Calculated properties

Li2VGeO5 (P4/nmm), Pb substituting for Ge, 1 in 4
functional: r²SCAN
calculated largest energy gap near the Fermi level: 1.813 eV
calculated occupied-unoccupied gap: 0.000 eV

cubic VNi₃Se₄ (P4̄3m), Pt substitutional on Ni (Pt(Ni)), substituted fraction x = 1/12
functional: LDA
remark: doubtful: it includes the strain energy of another functional's geometry
substitution energy: 0.4 eV

orthorhombic Tl₂PdClBr₃ (010) (Amm2), 10.1 Å thick
functional: HSE06
surface formation energy: 0.1 J m-2

orthorhombic TaNbMoAl₉ (Fmm2), neutral H interstitial defect (Hᵢ), 36-site supercell
functional: r²SCAN+SOC
D(E) averaged from about 0.4 eV below to about 0.4 eV above EF: 0.298 states/eV per atom

tetragonal ScMnGe (I4/mmm), Hf substitutional on Sc (HfSc), substituted fraction x = 1/10
functional: PBEsol
D(E) averaged from about 0.4 eV below to about 0.4 eV above EF: 0.877 states/eV per atom
spin polarization ratio near the Fermi energy: -16.82 %
net μ_spin per cell: 15.1 Bohr magnetons
highest spin moment of any atom: 1.893 Bohr magnetons

orthorhombic Rb₈K₄As₃P (Imm2)
functional: PBEsol
D(E) averaged from about 0.4 eV below to about 0.4 eV above EF: 0.773 states/eV per atom
mixing energy relative to Rb₂KAs and Rb₂KP in the P63/mmc structure: 0.647 meV/atom

monoclinic Sn₄Ge₄S₃Se₅ (Pm), N substitutional on S (NS) (site 2 of 3), substituted fraction x = 1/6
functional: r²SCAN+rVV10
substitution energy: 2.3 eV

Ruddlesden–Popper Ba₃Sn₂O₇
functional: N12-SX
calculated largest energy gap near the Fermi level: 3.684 eV
calculated occupied-unoccupied gap: 3.684 eV

tetragonal ZrNbMo₂Cr₄C₄ (I4mm)
functional: HSE06
calculated electronic band gap: 0.0 eV

AuCu2Zn (Pmmm), (110) surface, 8.7 Å film
functional: HSE06
remark: doubtful: it includes the strain energy of another functional's geometry
surface formation energy: 1.0 J m-2

orthorhombic Au₄InSn₂ (010) (Pbam), 10.4 Å thick
functional: r²SCAN+SOC
WF: 4.5 eV

trigonal AgInP₂Se₆ (P3̄1c), atomically thin sheet, 2 ML
functional: mBEEF
electron effective mass m*: 0.24 m_e

monoclinic Nb₅Mo₇Pt₂Al₂ (Pm), neutral Al-site vacancy (VAl) (next to 7 Mo and 5 Nb), 32-atom simulation cell, with respect to the elemental phases
functional: r²SCAN+SOC
remark: doubtful: it includes the strain energy of another functional's geometry
E_form: 4.3 eV

monoclinic Co₁₄AgRh (Cm)
functional: PBEsol
D(E) averaged from about 0.4 eV below to about 0.4 eV above EF: 1.014 states/eV per atom
spin polarization ratio near the Fermi energy: -48.79 %
highest spin moment of any atom: 1.707 Bohr magnetons
mixing energy relative to Co₇Rh and Co₇Ag in the Imm2 structure: 7.571 meV/atom

orthorhombic Mo₅RuAgAl (Pmm2), neutral Ag-site vacancy (VAg), 32-site supercell
functional: HSE06
remark: doubtful: the average over energy may be far from the value at the Fermi level itself, and can even change the other way
D(E) averaged from about 0.4 eV below to about 0.4 eV above EF: 0.478 states/eV per atom

monoclinic Ca₂AgCu₂ (010) (C2/c), 11.1 Å thick
functional: AM05
D(E) averaged from about 0.2 eV below to about 0.2 eV above EF: 0.535 states/eV per atom

orthorhombic PbSn₂Te₃ (010) (Immm), 6.3 Å thick
functional: HISS+SOC
EA: 3.6 eV

Hf5Mn4Ru (P4/mmm), (110) surface, 6.7 Å film
functional: HSE06
magnetic moment: 1.1 μ_B/atom

CdZn2Se3 (P21/m), sheet, 1 layer
functional: PET-OMAD-S+D3(BJ) (machine-learned potential)
cleavage energy Ecl: 0.6 J m-2

tetragonal BaCaPt (P4/nmm)
functional: PBEsol
remark: doubtful
D(E) averaged from about 0.2 eV below to about 0.2 eV above EF: 0.477 states/eV per atom

orthorhombic TiCoP (010) (Pnma), 7.0 Å thick
functional: r²SCAN
mean NN distance: 2.287 Å
vertical distance between the film's topmost and bottommost nuclei: 5.525 Å
minimum atomic pair distance r_min: 2.132 Å

rock-salt AlN
functional: QSGW
calculated electronic band gap: 7.3 eV
measured: AlN (2H, P63mc): band gap 6.05 eV (direct)

hexagonal NbAu₂ (101̄0) (P6/mmm), 16.0 Å thick
functional: MACE-MPA-0 (machine-learned potential)
surface formation energy: 1.5 J m-2

trigonal LaAg₃Sb₂ (P3̄m1)
functional: r²SCAN+D3(BJ)
remark: doubtful: the gap is so narrow that the bands may be crossed or inverted
calculated direct gap Eg,dir: 0.679 eV

monoclinic Mg₃Pb₄Se₇ (C2/m)
functional: PBEsol
calculated direct gap Eg,dir: 1.110 eV

monoclinic Sc₆N₅ (C2/m)
functional: HSE06
D(E) averaged from about 0.4 eV below to about 0.4 eV above EF: 0.170 states/eV per atom

trigonal CsYSnCl₆ (112̄0) (P312), 7.2 Å thick
functional: LDA
EA: 3.1 eV

SiSbSe3, neutral Sb vacancy in a sheet, 30-atom cell, from the pure elements
functional: r²SCAN
remark: doubtful
E_form: 1.8 eV

monoclinic Cs₂ZrCl₄Br₂ (C2/m), neutral Cs-site vacancy (VCs), 36-site supercell
functional: DD-r²SCANH
remark: doubtful: the k-mesh, or the interpolation on it, may be too coarse
calculated largest energy gap near the Fermi level: 4.877 eV
calculated occupied-unoccupied gap: 0.100 eV

tetragonal TaPd (100) (P4/nmm), 9.8 Å thick
functional: PBEsol
WF: 4.2 eV

cubic MnRhNiAl (F4̄3m)
functional: PET-OMat-S (machine-learned potential)
average volume per atom: 13 Å³ per atom

trigonal InB₃N₄ (P3m1), neutral B-site vacancy (VB) (site 2 of 3), 32-atom simulation cell, with respect to the elemental phases
functional: PET-OMAD-S+D3(BJ) (machine-learned potential)
E_form: 7.2 eV